DFT results

1. Y2MnFe in R3m, #160: r2SCAN+rVV10 real part of the dielectric constant at a wavelength of 633 nm 0.01, optical dielectric constant (imaginary part, 633 nm) 16
2. TaW4Mo in P21/m, #11: r2SCAN C44 139 GPa, C55 151 GPa, C66 150 GPa, C15 -0.7 GPa, C25 19.0 GPa, C35 -17.8 GPa